Calculated properties

According to SG4, Lu on the Sc site (LuSc) in ScHCl (space group R-3m, no. 166) (substitution level 1/8) has a mean density of states in a window of roughly ±0.4 eV centred on EF of 0.238 states/eV per atom. According to optB86b-vdW, a neutral O interstitial (O(i)) in intermetallic Ta7Ir (space group Pm-3, no. 200) (32-site supercell, μ_Ir at the Ir-rich limit) (remark: doubtful: it includes the strain energy of another functional's geometry) has a defect formation energy of -2.4 eV. According to r²SCAN+SOC, a neutral Sc vacancy (14-fold site) in Sc4Au3Ge (space group R-3m) (32-atom cell, from the pure elements) (remark: doubtful: it includes the strain energy of another functional's geometry) has a defect formation energy of 1.7 eV. According to r²SCAN+SOC, ZnTi2N MAX phase has a mean density of states in a window of roughly ±0.4 eV centred on EF of 0.496 states/eV per atom. At the DFT (LDA) level, Sn on the Bi site (SnBi) (site 1 of 2) in AuBi2As (gold bismuth arsenide) (space group R3m, no. 160) (x_Sn = 12.5%) shows a mean density of states in a window of roughly ±0.4 eV centred on EF of 0.468 states/eV per atom. At the DFT-HSE06 level, Cd on the In site (CdIn) in H2InAsO5 (space group P-1, no. 2) (substitution level 1/4) shows a calculated HOMO-LUMO energy gap ΔEHL of 2.315 eV, a total magnetic moment per cell of 1 Bohr magnetons and a maximum local spin moment of 0.484 Bohr magnetons. According to rVV10, a sheet of Zr2TiS4Se2 (space group Cm) (2 layers) has a reciprocal of the direction-averaged inverse hole effective mass of 0.248 m₀. According to DFT-PBEsol, a neutral Co-on-Ni antisite (site 2 of 3) in CoPt3Ni2 (space group C2/m) (36-atom cell) has a mean density of states in a window of roughly ±0.4 eV centred on EF of 1.296 states/eV per atom, a spin polarization near EF of -38.61 %, a total magnetic moment per cell of 27.61 Bohr magnetons and a maximum local spin moment of 1.960 Bohr magnetons. At the r²SCAN+D3(BJ) level, V8N (vanadium nitride) (space group P42/mnm, no. 136) shows a mean density of states in a window of roughly ±0.4 eV centred on EF of 0.964 states/eV per atom. According to DFT-HSE06, GaAl2N3 (gallium aluminum nitride) (space group Cc, no. 9) has a cell length a of 5.399 Å, a lattice constant b of 9.352 Å, a lattice parameter c of 5.400 Å, a crystal density of 4.282 g/cm^3, an avg. NN distance rNN of 1.896 Å and a β angle of the conventional unit cell of 109.5 deg. According to PET-OMat-S (machine-learned potential), Rh substituting for Co in MgIrCoAl (space group F-43m) (1 in 8) has an energy of substitution of -1.2 eV. At the SOGGA level, α-Ta shows a mean density of states in a window of roughly ±0.4 eV centred on EF of 1.264 states/eV per atom. According to DFT-HSE06, Sr2YAgSe4 (space group P2/m) has a calculated maximum bandgap in the neighbourhood of the Fermi energy of 1.611 eV and a calculated HOMO-LUMO energy gap ΔEHL of 1.611 eV. According to r²SCAN+SOC, the (101) surface of Nb4GaGe (space group P4/mcc) (6.0 Å film) has a work function φ of 3.9 eV. According to DFT-r2SCAN, In on the Pt site (InPt) in cooperite (PtS) (substitution level 1/16) has an energy of substitution of 0.2 eV. According to DFT-r2SCAN, a neutral vacancy on the La sublattice (VLa) in SrLaAuGe (strontium lanthanum gold germanide) (space group F-43m, no. 216) (32-atom host supercell) has a mean density of states in a window of roughly ±0.4 eV centred on EF of 0.431 states/eV per atom. According to MACE-MPA-0 (machine-learned potential), intermetallic Sc4IrCoNi2 (11-20) (space group R-3m, no. 166) (6.6 Å thick film) has a surface energy per unit area of 1.4 J/m². At the r²SCAN+SOC level, the (11-20) surface of ZrAuGa (space group P63mc) (8.7 Å film) (remark: doubtful: it includes the strain energy of another functional's geometry) shows a surface energy per unit area of 1.9 J/m². According to GAM, Li substituting for Hg in BaPbHgO2Br2 (space group Cm) (1 in 4) has a total magnetic moment per cell of 1 Bohr magnetons and a maximum local spin moment of 0.165 Bohr magnetons. At the DFT-PBEsol level, intermetallic PtCu6 (space group R-3m, no. 166) shows a mean density of states in a window of roughly ±0.2 eV centred on EF of 0.308 states/eV per atom, a c11 of 290.7 GPa, a c12 of 142.2 GPa, a c13 of 111.0 GPa, a c33 of 325.6 GPa and a c44 of 35.14 GPa. At the DFT-PBEsol level, MnFeS3 (manganese iron sulfide) (space group P21/m, no. 11) shows a mean atomic volume of 14 A^3/atom. According to DFT-r2SCAN, Al2AsN (space group Cm, no. 8) has a strong optical absorption onset E_onset at 10 μm⁻¹ of 3.113 eV, a R(589 nm) of 25.62 %, a n at 589 nm of 3.050, an absorption index k at 589 nm of 0.000, a n at 193 nm of 2.062 and an absorption index k at 193 nm of 2.081. At the MS-PBEl level, intermetallic PtSn2 (010) (space group P21/c, no. 14) (13.1 Å thick film) shows a work function φ of 4.1 eV. At the DFT-PBEsol level, a (010)-oriented surface of CeCoC2 (cerium cobalt carbide) (space group Cc, no. 9) (5.2 Å thick film) shows a VBM depth below vacuum of 3.2 eV.